DFT results

* rhombohedral Ag$_{7}$MgF$_{12}$ (space group R-3, No. 148): r2SCAN meta-GGA Weiss temperature θ$_{W}$ 148 K
* tetragonal Ti$_{3}$Mn$_{2}$Ir (space group P4/mmm, No. 123): r2SCAN meta-GGA D(E$_{F}$) 0.44 per eV per atom
* orthorhombic LaMnN$_{2}$ (space group Pmmn, No. 59): r2SCAN meta-GGA hole mass parallel to the c-axis 1.1 m₀, m$_{h}$* (∥ a) 4.6 m₀, hole effective mass along [010] 6.9 m₀
* monoclinic FrAgAu$_{2}$S$_{2}$ (space group C2/m, No. 12): r2SCAN+rVV10 shifted to the HSE06 gap refractive index n for 589 nm light polarised at 11° to the c axis 2.35, index of refraction at 15° to the a-axis for a wavelength of 589 nm 2.56, refractive index along the b axis at 589 nm 2.68
* monoclinic KAgHg$_{2}$Cl$_{6}$ (space group C2/c, No. 15): r2SCAN+rVV10 number of electrons in occupied 3p states per K atom 6.0, occupied K 3p band centre relative to the VBM -12.30 eV, number of electrons in occupied 4d states per Ag atom 9.9, occupied Ag 4d band centre relative to the VBM -1.68 eV, number of electrons in occupied 5d states per Hg atom 9.9, occupied Hg 5d band centre relative to the VBM -6.21 eV
* orthorhombic K$_{2}$Pd$_{3}$NpS$_{6}$ (space group Fmmm, No. 69): r2SCAN meta-GGA net magnetic moment μ 0.00 μ_B/atom
* rhombohedral Na$_{4}$In$_{3}$GaS$_{8}$ (space group R-3m, No. 166): r2SCAN meta-GGA number of electrons in occupied 3p states per S atom 4.8, occupied S 3p band centre relative to the VBM -1.74 eV
* PtGaF6 (space group P-1): r2SCAN meta-GGA C$_{24}$ -24.2 GPa, C$_{25}$ 15.5 GPa, C$_{26}$ -4.7 GPa, C$_{34}$ 6.5 GPa, C$_{35}$ -8.6 GPa, C$_{36}$ -6.4 GPa